Simulation summary

Within r2SCAN on HSE06 geometries, Si on B's site next to a vacancy of B in h-BN (P63/mmc) (at the measured lattice, charge -3, spin 1/2, about C1 symmetry, nucleus: N with 2 B at 1.43 Å and 1 Si at 1.80 Å, 1.8 Å from the atom with the most spin) (remark: in a test radical the isotropic part was over 25% off the all-electron value) is found to have an a_iso(¹⁴N) of 23.3 MHz and a dipolar hyperfine coupling T of ¹⁴N (A∥ = A_iso + 2T) of 2.52 MHz.
The band of the C-C stretch of CH bonded to two C, Mo and Pt (mixed with the bend of CH bonded to two C and three Mo; skeletal bend at CH bonded to two C and three Mo; the lower in wavenumber of 2 such; one mode per cell) at the reacting site after the step Pt(MeCp)Me3 → Pt(MeCp)Me2* + Me* on bare molybdenum (110) substrate (cell covering 1.1 square nanometres) was studied in DFT (PBEsol) (remark: such values missed their lab check in r2SCAN+rVV10; other bonds also changed, which the equation doesn't show; the product may have lower forms), where its harmonic vibrational wavenumber ν̃ equals 747 cm⁻¹.
Within hybrid DFT (HSE06), a missing O atom near the interface of noncrystalline SiO₂ with the β-Ga₂O₃(-201) surface (site 1.7 Å inside β-Ga₂O₃, measured from interface 1, coordinated by 3 Ga) (remark: one site in one model; a nearby site is lower; a lower state of another sort isn't counted; not converged with the cell's size; this method missed its lab check; includes rebonding) is found to have a ΔQ (+2/0) of 14.4 amu^½ Å.
A bismuth–tellurium defect pair (Bi_Si–Te_Si) in Si (overall spin moment 0 μB when the defect charge is +3, 1 μB when it is +2) was studied in hybrid DFT (HSE06) (remark: one charge is never the lowest (negative U); the pair isn't bound at some charges; such energies were too low in their lab check), where its photon energy of vertical emission on electron capture at charge +3, if radiative equals 0.87 eV and its vertical photoionization energy for hole emission from charge state +3 equals 0.27 eV.
an N vacancy close to the SiO₂/Al₀.₂₅Ga₀.₇₅N interface for the two polar orientations of Al₀.₂₅Ga₀.₇₅N (5.9 Å into Al₀.₂₅Ga₀.₇₅N from interface 2, N-polarity (000-1) face of Al₀.₂₅Ga₀.₇₅N touching SiO₂, 2 bonds to Al and 2 to Ga) was studied in hybrid DFT (HSE06) (remark: one site in one model; a metastable level; not converged with the cell's size; an unsure charge correction; this method missed its lab check), where its vertical charge transition level above the Al₀.₂₅Ga₀.₇₅N VBM (charge +3 → +2) equals 2.16 eV, its Franck-Condon relaxation energy in charge state +2 after the vertical transition from +3 equals 1.05 eV, its vertical charge transition level above the Al₀.₂₅Ga₀.₇₅N VBM (charge +2 → +3) equals 0.09 eV, its Franck-Condon relaxation energy in charge state +3 after the vertical transition from +2 equals 1.02 eV and its ΔQ (+3/+2) equals 3.5 amu^½ Å.
Within transition-state theory on r2SCAN+rVV10, the ligand transfer O* + SiF4 → O-SiF3* + F*, which hands F to a top Hf atom (originally bonded to 6 O) on bare monoclinic HfO2(-111) (1.31 nm² cell) (remark: not checked against measurements; a higher saddle may lie on the way; the saddle covers only a later part of the step) is found to have a lg(k/s⁻¹) at 150 °C, reactant already adsorbed of 11.7, a lg(k/s⁻¹) at 250 °C, reactant already adsorbed of 12.0 and a lg(k/s⁻¹) at 350 °C, reactant already adsorbed of 12.2.
Within hybrid DFT (HSE06), a Si vacancy near the Si₄O₅N₂/Si(001) interface (4-fold Si-coordinated site in Si, 7.7 Å away from interface 1, E_F = E_V(Si), μ from elemental Si) (remark: one site in one model; a nearby site is lower; a lower state of another sort isn't counted; not checked against measurements) is found to have a formation energy for a defect charge of +1 of 3.86 eV.
Within HSE06 ΔSCF on r2SCAN geometries, a gallium–magnesium defect pair (Ga_Al–Mg_Al) in alpha-Al₂O₃ (R-3c) (charge -1, atom: O with 2 Al at 1.80 to 1.88 Å, 1 Mg at 1.95 Å and 1 Ga at 2.00 Å, 1.9 Å from the defect) (remark: such values missed their lab check) is found to have an O 1s core-level shift relative to the perfect crystal of -0.99 eV.
the conversion of Ta(CH₃)₂(NH)Cl₂* + H* to Ta(CH₃)(NH)Cl₂* + CH₄* on the N termination of ε-TaN(10-11) was studied in r2SCAN+rVV10//rev-vdW-DF2 (remark: the same calculation in rev-vdW-DF2 missed its lab check; a lower path, on which other bonds change too, may exist; the barrier may be far too high, as the path may not begin at the reactant's lowest pose), where its barrier height from the separately adsorbed reactants equals 2.18 eV.
Within PBEsol on r2SCAN geometries, Zr migration by the vacancy mechanism in ZrSi2 (Cmcm) (self-diffusion, axes c < a < b, rich limits set by the pure elements or spontaneous vacancies, ignoring other compounds) (remark: the same calculation in r2SCAN missed its lab check; a lower path may be missing; diffusion in real samples may be far faster) is found to have an activation energy of diffusion with equilibrium vacancies, Zr-rich of 9.06 eV and an activation energy of diffusion with equilibrium vacancies, Si-rich of 6.78 eV.
a monolayer of SnS-type Si₂SeTe whose upper sublayer holds Si and Se and whose lower sublayer holds Si and Te (structure relaxed starting from a polar configuration) was studied in HSE06 on r2SCAN+rVV10 geometries (remark: not checked against measurements; another form is lower than the polar one), where its change in electrostatic potential from the vacuum below to the vacuum above equals -0.134 V.
Within r2SCAN ΔSCF on HSE06 geometries, a Si atom (bonded to 1 N at 1.78 Å and 3 C at 1.91 to 1.94 Å; bonded to the added N; 1.3 Å into the 4H-SiC from the interface at the C face (000-1) of 4H-SiC) at a C dangling bond (backed by three Si) with N in place of the C (charge 0; 0.9 Å into the 4H-SiC from the interface at the C face (000-1) of 4H-SiC) in a stack of SiO2 on the polar faces of 4H-SiC (remark: atoms' shifts narrowly missed their lab check; one small model of the interface; the frozen core made Si's shifts 12% too large in test molecules) is found to have a Si 2p binding energy shift with respect to the average in the interior of defect-free 4H-SiC of 0.77 eV.